Task: estimate the r²SCAN+D3(BJ)-ATM result for Ti3Te2 [No. 139].
Answer: electronic density of states near the Fermi level (within about 0.4 eV) 0.771 states/eV per atom